Calculated properties

amorphous Si2N2O with 1.7 NH2, 3.4 OH and 3.4 NH per nm², reaction O-H* + Hf(OtBu)4 → O-Hf(OtBu)3* + tBuOH (Hf(OtBu)4 = tetrakis(tert-butoxo)hafnium), 1.18 nm² cell
functional: rev-vdW-DF2//r2SCAN+rVV10
remark: not checked against measurements; its edge-sharing tetrahedra may be unusually reactive; one patch of a glass that a learned potential made; the slab has a lower form
reaction energy (from the separated reactants to the adsorbed products): -0.94 eV
reaction energy (from the separated reactants to the separated products): -0.81 eV
reaction energy (from the separated reactants to the separated products, with the surface annealed): -0.90 eV
desorption energy of the gaseous product: 0.13 eV

bare TiN(100), reaction Mo(MeCp)(CO)2(NO) → O* + C8H7MoNO2* (Mo(MeCp)(CO)2(NO) = dicarbonyl(methylcyclopentadienyl)(nitrosyl)molybdenum) at a full inhibitor layer of aniline (bound by aniline → C6H6N* + ½ H2; 4.5 per nm²), less one molecule per cell,, 1.78 nm² cell
functional: rev-vdW-DF2//r2SCAN+rVV10
remark: not checked against measurements; other bonds change too
reaction energy (from the separated reactants to the adsorbed products): -2.59 eV

bare Ru(0001) surface, inhibitor layer of octylphosphonic acid (bound by OctPO3H2 → PC8H18O3* + ½ H2), 1.57 nm² supercell
functional: optB88-vdW//r2SCAN+rVV10
remark: r2SCAN+rVV10 missed its lab check on layers' densities and losses
saturation coverage (until sites run out or further molecules gain over 2.0 eV less than the first): 5.7 molecules per nm²

bare Mo(110), reaction InCp → C5H4In* + H* (by C-H scission; InCp = (cyclopentadienyl)indium) at a full inhibitor layer of butanethiol (bound by BuSH → C4H9S* + ½ H2; 5.9 per nm²), less one molecule per cell,, 1.54 nm² cell
functional: optB88-vdW//r2SCAN+rVV10
remark: not checked against measurements; from a constrained structure, not a true saddle; the top may be a constrained point on the way into the layer
transition-state energy (relative to the separated reactants): 0.20 eV
shift of the transition-state energy by the inhibitor (inhibited less uninhibited surface, each at its best site): 2.03 eV

bare W(110), reaction [C4H9S]* + Si(OH)(OtBu)3 → OH* + [C4H9S]Si(OtBu)3 (Si(OH)(OtBu)3 = tris(tert-butoxy)(hydroxy)silane) at a full inhibitor layer of butanethiol (bound by BuSH → C4H9S* + ½ H2; 6.1 per nm²), 1.48 nm² cell, gas at 10 Pa
functional: transition-state theory on r2SCAN+rVV10
remark: not checked against measurements; a surface atom is drawn up, over an unknown barrier; an inhibitor lifts off the surface, over an unknown barrier; from a constrained structure, not a true saddle; with estimated vibrations
log10 of the prefactor of the reaction from the adsorbed state in s⁻¹ (250 °C): 11.5
log10 of the rate constant of the reaction from the adsorbed state in s⁻¹ (250 °C): -104.6

a-Si3N4 with 4.3 F/nm² and 4.3 NH/nm², reaction N-H* + Hf(MeCp)2Me(OMe) → N-Hf(MeCp)2Me* + MeOH (Hf(MeCp)2Me(OMe) = methoxo(methyl)bis(methylcyclopentadienyl)hafnium), A = 1.16 nm², P = 10 Pa
functional: transition-state theory on r2SCAN+rVV10
remark: not checked against measurements; its edge-sharing tetrahedra may be unusually reactive; one patch of a glass that a learned potential made; the slab has a lower form; with estimated vibrations
Arrhenius activation energy of desorption of the gaseous product (250 °C): 0.53 eV
log10 of the prefactor of desorption of the gaseous product in s⁻¹ (250 °C): 16.2
log10 of the rate constant of desorption of the gaseous product in s⁻¹ (250 °C): 11.1

GaN(0001), with OH on three in four of the top Ga atoms and H2O on the rest, reaction O-H* + MoF6 → O-MoF5* + HF, 1.05 nm² cell, gas at 10 Pa
functional: transition-state theory on HSE06-D3(BJ)//r2SCAN+rVV10
remark: r2SCAN+rVV10 missed its lab check on sticking probabilities; a higher saddle may lie on the way; the polar slab has an unscreened field; the slab has a lower form
log10 of the reverse rate constant in s⁻¹ (250 °C): 9.7
log10 of the reaction probability per collision (250 °C): 0.0

amorphous Al2O3 with 7.2 OH per nm², reaction O-[C8H11O2Si]* + MoCl5 → O-MoCl4* + [C8H11O2Si]Cl at a full inhibitor layer of trimethoxy(phenyl)silane (bound by SiPh(OMe)3 + H* → SiC8H11O2* + CH4O; 1.8 per nm²), 1.11 nm² cell, gas at 10 Pa
functional: transition-state theory on optB88-vdW//r2SCAN+rVV10
remark: not checked against measurements; an unconfirmed saddle; one patch of a glass that a learned potential made; the slab has a lower form; with estimated vibrations
Arrhenius activation energy of the reaction from the adsorbed state (400 °C): 1.11 eV
log10 of the rate constant of the reaction from the adsorbed state in s⁻¹ (400 °C): 5.2
log10 of the reaction probability per collision (400 °C): -5.0

amorphous HfO2 with 6.7 OH·nm⁻² following the surface reaction O-H* + Ru(dmpd)2 → O-Ru(dmpd)* + Hdmpd, reaction Ru(dmpd)* + H2 → RuH(dmpd)* + H* (with that H on an atom that held the fragment), A = 1.19 nm², P = 10 Pa
functional: transition-state theory on HSE06-D3(BJ)//r2SCAN+rVV10
remark: not checked against measurements; one patch of a glass that a learned potential made; the precursor's own reaction is doubtful; the product can fall back, so it assumes a further step that takes 1 s; the product is barely a minimum
log10 of the net rate per site in s⁻¹, ignoring competing reactions (150 °C): -17.1
log10 of the net rate per site in s⁻¹, ignoring competing reactions (250 °C): -15.9
log10 of the net rate per site in s⁻¹, ignoring competing reactions (350 °C): -15.1
log10 of the net rate per site in s⁻¹, ignoring competing reactions (450 °C): -14.5

hydroxylated wurtzite ZnO(0001), with 5.6 bridging OH per nm², reaction O-H* + HfCl4 → O-HfCl3* + HCl at a full inhibitor layer of butanethiol (bound by BuSH + OH* → C4H9S* + H2O; 5.5 per nm²), less one molecule per cell,, 1.44 nm² cell, gas at 10 Pa
functional: transition-state theory on HSE06-D3(BJ)//r2SCAN+rVV10
remark: not checked against measurements; from a constrained structure, not a true saddle; the polar slab has an unscreened field; the top may be a constrained point on the way into the layer; with estimated vibrations
Arrhenius activation energy of the reaction from the adsorbed state (250 °C): 0.73 eV
log10 of the rate constant of the reaction from the adsorbed state in s⁻¹ (250 °C): 6.1
log10 of the reaction probability per collision (250 °C): -2.6

native-oxide model for ruthenium consisting of a disordered RuO2 layer on Ru(0001) with 3.8 OH per square nanometre, reaction Ta(NMe2)5 → C10H29N5Ta* + H* (by C-H scission; Ta(NMe2)5 = pentakis(dimethylamido)tantalum), 1.57 nm² supercell
functional: optB88-vdW//r2SCAN+rVV10
remark: not checked against measurements; its electronic state is in doubt; one patch of a glass that a learned potential made; other bonds change too
reaction energy (from the separated reactants to the adsorbed products): -1.57 eV

Si0.5Ge0.5(100), with OH on each dimer's Si and H on its Ge, on alternate sides of the row, inhibitor layer of butanethiol (bound by BuSH → C4H9S* + H*, opening a bond of the surface), 1.22 nm² cell
functional: HSE06-D3(BJ)//r2SCAN+rVV10
remark: r2SCAN+rVV10 missed its lab check on layers' densities and losses; this layer may not form
reaction energy per added molecule (from 0 to 0.8 per nm²): -0.98 eV

bare Cu(111) surface, reaction [C6H6N]* + TiBr4 → Br* + [C6H6N]TiBr3 at a full inhibitor layer of aniline (bound by aniline → C6H6N* + ½ H2; 5.4 per nm²), less one molecule per cell,, 1.48 nm² supercell
functional: optB88-vdW//r2SCAN+rVV10
remark: not checked against measurements; a lower path may exist; from a constrained structure, not a true saddle; the top may be a constrained point on the way into the layer
transition-state energy (relative to the separated reactants): 1.02 eV
activation barrier (from the adsorbed state): 1.61 eV

θ-TaN(0001), with a full layer of NH in the places of the next N, aniline adsorbed, 0.89 nm² supercell
functional: optB88-vdW//r2SCAN+rVV10
remark: not checked against measurements; a structure isn't fully relaxed; its electronic state is in doubt
molecular adsorption energy (negative if bound): -0.66 eV

a-SiO2 (4.1 OH/nm²), reaction [C8H17O3P]H* + MoO2Cl2 → [C8H17O3P]MoO2Cl* + HCl at a full inhibitor layer of octylphosphonic acid (bound by OctPO3H2 + OH* → PC8H18O3* + H2O; 4.1 per nm²), A = 1.45 nm², P = 10 Pa
functional: transition-state theory on HSE06-D3(BJ)//r2SCAN+rVV10
remark: not checked against measurements; a chelated product may be lower; an unconfirmed saddle; one patch of a glass that a learned potential made; the slab has a lower form; with estimated vibrations
log10 of the reverse rate constant in s⁻¹ (400 °C): 11.4

bare Ta(110) surface, inhibitor layer of butanethiol (bound by BuSH → C4H9S* + ½ H2), 1.23 nm² supercell
functional: RPBE//r2SCAN+rVV10
remark: r2SCAN+rVV10 missed its lab check on layers' densities and losses
reaction energy per added molecule (from 0 to 0.8 per nm²): -2.25 eV

Ge(100)-(2×1), with one H on each dimer atom, reaction Mo(CO)6 → Mo(CO)5* + CO, 1.28 nm² cell
functional: rev-vdW-DF2//r2SCAN+rVV10
remark: not checked against measurements
reaction energy (from the separated reactants to the adsorbed products): 0.53 eV
reaction energy (from the separated reactants to the separated products): 0.58 eV
desorption energy of the gaseous product: 0.05 eV

bare Pt(111) surface, reaction C2H3O2* + H2O → AcOH + OH* at a full inhibitor layer of acetic acid (bound by AcOH → C2H3O2* + ½ H2; 7.2 per nm²), 1.67 nm² supercell
functional: r2SCAN+rVV10
remark: this method missed its lab check on layers' densities and losses; a higher saddle may lie on the way
transition-state energy (relative to the separated reactants): 0.14 eV

bare Ir(111) surface, reaction Ru(EtCp)2 → C14H17Ru* + H* (by C-H scission; Ru(EtCp)2 = bis(ethylcyclopentadienyl)ruthenium) at a full inhibitor layer of (dimethylamino)trimethylsilane (bound by SiMe3(NMe2) → SiC5H14N* + ½ H2; 1.9 per nm²), 1.59 nm² supercell
functional: optB88-vdW//r2SCAN+rVV10
remark: not checked against measurements
transition-state energy (relative to the separated reactants): 0.69 eV
activation barrier (from the adsorbed state): 1.72 eV
shift of the transition-state energy by the inhibitor (inhibited less uninhibited surface, each at its best site): 2.15 eV
reaction energy (from the separated reactants to the adsorbed products): -0.08 eV

native cobalt oxide, modelled as wurtzite CoO(0001) with 5.7 bridging OH/nm², reaction MoO2Cl2 → MoO2Cl* + Cl* at a full inhibitor layer of butylphosphonic acid (bound by BuPO3H2 → PC4H10O3* + H*; 2.8 per nm²), less one molecule per cell,, 1.40 nm² supercell
functional: r2SCAN+rVV10
remark: not checked against measurements; the inhibitors move aside, over an unknown barrier
transition-state energy (relative to the separated reactants): -2.25 eV
shift of the transition-state energy by the inhibitor (inhibited less uninhibited surface, each at its best site): 0.23 eV
reaction energy (from the separated reactants to the adsorbed products): -2.36 eV

pristine C54-TiSi2(001), H2 adsorbed on a full inhibitor layer of trimethoxy(propyl)silane (bound by Si(nPr)(OMe)3 → SiC5H13O2* + CH3O*; 1.3 per nm²), A = 1.57 nm², P = 10 Pa
functional: transition-state theory on optB88-vdW//r2SCAN+rVV10
remark: r2SCAN+rVV10 missed its lab check on layers' densities and losses; the slab has a lower form
log10 of the equilibrium fractional coverage by the intact molecule, ignoring reactions (250 °C): -7.1

amorphous InGaZnO4 with 6.9 OH per nm², reaction O-H* + Ru(PhEt)(Et-chd) → O-Ru(PhEt)(Et-chd·H)* (Ru(PhEt)(Et-chd) = (1-ethyl-1,4-cyclohexadiene)(ethylbenzene)ruthenium), 1.16 nm² cell, gas at 10 Pa
functional: transition-state theory on HSE06-D3(BJ)//r2SCAN+rVV10
remark: r2SCAN+rVV10 missed its lab check on sticking probabilities; a lower path may exist; crowded by its periodic images; one patch of a glass that a learned potential made; the product can fall back, so it assumes a further step that takes 1 s; the slab has a lower form
log10 of the net rate per site in s⁻¹, ignoring competing reactions (150 °C): -7.6
log10 of the net rate per site in s⁻¹, ignoring competing reactions (250 °C): -8.9
log10 of the net rate per site in s⁻¹, ignoring competing reactions (350 °C): -10.1
log10 of the net rate per site in s⁻¹, ignoring competing reactions (450 °C): -10.9

Si0.5Ge0.5(100)-(2×1) bearing one Cl on each dimer atom, paired against amorphous SiO2 with an OH coverage of 4.1 nm⁻², initial uptake of SiH3Cl with no inhibitor, precursor gas at 10 Pa
functional: transition-state theory on rev-vdW-DF2//r2SCAN+rVV10 (no better than guessing on published processes)
remark: this method missed its lab check on sticking probabilities; first steps on ideal surfaces, not a film's selectivity; one patch of a glass that a learned potential made; the limits are for a further step that takes 1 s or no time; the slab has a lower form; this approach missed its lab check on selectivity; uptake on Cl-terminated SiGe may be too low
lower limit of log10 of the uptake rate on Cl-terminated SiGe over that on SiO2 (400 °C): -17.1
lower limit of log10 of the uptake rate on Cl-terminated SiGe over that on SiO2 (500 °C): -16.7
lower limit of log10 of the uptake rate on Cl-terminated SiGe over that on SiO2 (600 °C): -16.3
upper limit of log10 of the uptake rate on Cl-terminated SiGe over that on SiO2 (400 °C): -4.6
upper limit of log10 of the uptake rate on Cl-terminated SiGe over that on SiO2 (500 °C): -4.0
upper limit of log10 of the uptake rate on Cl-terminated SiGe over that on SiO2 (600 °C): -3.5

a-Ta2O5 (4.7 OH/nm²), reaction MoCl5 → MoCl4* + Cl* at a full inhibitor layer of acetylacetone (enol) (bound by Hacac + OH* → C5H7O2* + H2O; 3.1 per nm²), A = 1.27 nm², P = 10 Pa
functional: transition-state theory on r2SCAN+rVV10
remark: not checked against measurements; a product has no bond to the surface, and might desorb; a surface atom is drawn up, over an unknown barrier; from a constrained structure, not a true saddle; one patch of a glass that a learned potential made; other bonds change too; the product can fall back, so it assumes a further step that takes 1 s; the slab has a lower form; with estimated vibrations
log10 of the net rate per site in s⁻¹, ignoring competing reactions (400 °C): 2.8
log10 of the net rate per site in s⁻¹, ignoring competing reactions (550 °C): 1.0